Simulation summary

1. trimethylsilylated α-cristobalite SiO2(101) (2.4 OSiMe3/nm², 2.4 OH/nm²), band of the umbrella of CH3 bonded to Si (12 modes per cell), 1.6 nm² cell: PBEsol (remark: not checked against measurements; one of several forms of this termination) infrared intensity (per cell, field normal to the surface) 90 km/mol
2. indium zinc oxide (amorphous, 1 In per 3 Zn), O atom (bonded to 4 Zn; to 1 In and 4 Zn without the defect; 2.71 Å from the defect) at interstitial H (charge -1; as H on metal; nearest metals Zn at 1.7 Å, Zn at 1.8 Å, In at 2.7 Å, Zn at 2.7 Å and Zn at 2.9 Å): r²SCAN (remark: such values missed their lab check; a learned potential made the glass; usually not the lowest form at this charge) quadrupole coupling C_Q of ¹⁷O 3.74 MHz, field-gradient asymmetry η 0.58
3. clean TiN(100) surface, reaction MoOCl4 → MoOCl3* + Cl* at a full inhibitor layer of acetylacetone (enol) (bound by Hacac → C5H7O2* + ½ H2; 3.4 per nm²), less one molecule per cell,, 1.78 nm² cell: rev-vdW-DF2//r2SCAN+rVV10 (remark: not checked against measurements; its electronic state is in doubt) reaction energy (from the separated reactants to the adsorbed products) -2.34 eV
4. amorphous InGaZnO4 of low density (4.75 g/cm³), O atom (bonded to 1 In and 2 Ga at 1.81 to 2.23 Å), defect-free, quenched sample 1: r2SCAN with semicore states (remark: such values missed their lab check; a learned potential made the glass; the sign means little, as η is near 1) quadrupole coupling C_Q of ¹⁷O 3.81 MHz